Calculations on BaSe$_{3}$ in P$\bar{4}$2$_{1}$m, No. 113 with at 0 K, r²SCAN+rVV10 yield a largest component of the clamped Pockels tensor of 1.06 pm/V, a maximum clamped electro-optic figure of merit n³r of 21.0 pm/V and a clamped n³r/ε in the optimal direction (ε parallel to the applied field) of 1.704 pm/V.
Calculations on BaSn$_{3}$O$_{4}$ in P$\bar{6}$2c, No. 190 with at 0 K, r²SCAN yield a largest component of the clamped Pockels tensor of 2.25 pm/V, a clamped n³r/ε in the optimal direction (ε parallel to the applied field) of 2.37 pm/V and a maximum clamped electro-optic figure of merit n³r of 28.1 pm/V.
Calculations on ZnGa$_{4}$As$_{4}$S in R3m, No. 160 with at 0 K, r²SCAN+rVV10 yield a largest component of the clamped Pockels tensor of 2.62 pm/V, a maximum clamped electro-optic figure of merit n³r of 83.8 pm/V and a clamped n³r/ε in the optimal direction (ε parallel to the applied field) of 6.71 pm/V.
Calculations on AgBS$_{2}$ in I$\bar{4}$2d, No. 122 with at 0 K, r²SCAN yield a largest component of the clamped Pockels tensor of 2.36 pm/V, a max. n³r^S/ε (ε parallel to the field) of 4.58 pm/V and a clamped (n³r)_max of 43.4 pm/V.
With at 0 K, r²SCAN, we obtain for Ag$_{2}$SiO$_{3}$ in P2$_{1}$2$_{1}$2$_{1}$, No. 19 a largest component of the clamped Pockels tensor of 0.32 pm/V, a max. n³r^S/ε (ε parallel to the field) of 0.32 pm/V and a clamped (n³r)_max of 2.82 pm/V.
With at 0 K, r²SCAN, we obtain for Ca3Sn2O7 in Cmc21 a largest component of the clamped Pockels tensor of 0.93 pm/V, a clamped n³r/ε in the optimal direction (ε parallel to the applied field) of 0.49 pm/V and a maximum clamped electro-optic figure of merit n³r of 6.7 pm/V.
Calculations on Bi$_{3}$InSe$_{6}$ in R3m, No. 160 with at 0 K, r²SCAN+rVV10 yield a largest component of the clamped Pockels tensor of 2.26 pm/V, a maximum clamped electro-optic figure of merit n³r of 118.0 pm/V and a clamped n³r/ε in the optimal direction (ε parallel to the applied field) of 5.41 pm/V.
Calculations on RbLiTiF$_{6}$ in P312, No. 149 with at 0 K, r²SCAN yield a largest component of the clamped Pockels tensor of 2.19 pm/V, a max. n³r^S/ε (ε parallel to the field) of 1.01 pm/V and a clamped (n³r)_max of 6.5 pm/V.
With at 0 K, r²SCAN+rVV10, we obtain for Li$_{2}$SnTeO$_{6}$ in Pnn2, No. 34 a largest component of the clamped Pockels tensor of 0.80 pm/V, a maximum clamped electro-optic figure of merit n³r of 5.0 pm/V and a clamped n³r/ε in the optimal direction (ε parallel to the applied field) of 0.42 pm/V.
With at 0 K, r²SCAN+rVV10, we obtain for Pr2PbSe4 in I-42d a largest component of the clamped Pockels tensor of 1.95 pm/V, a clamped (n³r)_max of 65.0 pm/V and a max. n³r^S/ε (ε parallel to the field) of 1.66 pm/V.
With at 0 K, r²SCAN, we obtain for LiZnPS$_{4}$ in I$\bar{4}$, No. 82 a largest component of the clamped Pockels tensor of 3.15 pm/V, a max. n³r^S/ε (ε parallel to the field) of 4.24 pm/V and a clamped (n³r)_max of 30.4 pm/V.
Calculations on ZnGa$_{2}$S$_{4}$ in P$\bar{4}$2m, No. 111 with at 0 K, r²SCAN yield a largest component of the clamped Pockels tensor of 2.28 pm/V, a max. n³r^S/ε (ε parallel to the field) of 3.38 pm/V and a clamped (n³r)_max of 29.9 pm/V.
Calculations on AgCuCdSiTe$_{4}$ in I$\bar{4}$, No. 82 with at 0 K, r²SCAN yield a largest component of the clamped Pockels tensor of 7.48 pm/V, a max. n³r^S/ε (ε parallel to the field) of 19.42 pm/V and a clamped (n³r)_max of 232.8 pm/V.
Calculations on B3 MgTe with at 0 K, r²SCAN yield a largest component of the clamped Pockels tensor of 1.60 pm/V, a clamped (n³r)_max of 17.7 pm/V and a max. n³r^S/ε (ε parallel to the field) of 2.43 pm/V.
With at 0 K, r²SCAN+rVV10, we obtain for Mg$_{2}$CdZnSe$_{4}$ in I$\bar{4}$2m, No. 121 a largest component of the clamped Pockels tensor of 1.99 pm/V, a clamped (n³r)_max of 23.8 pm/V and a max. n³r^S/ε (ε parallel to the field) of 2.98 pm/V.
Calculations on Hf$_{7}$SiO$_{16}$ in P1, No. 1 with at 0 K, r²SCAN yield a largest component of the clamped Pockels tensor of 1.40 pm/V, a max. n³r^S/ε (ε parallel to the field) of 0.71 pm/V and a clamped (n³r)_max of 13.5 pm/V.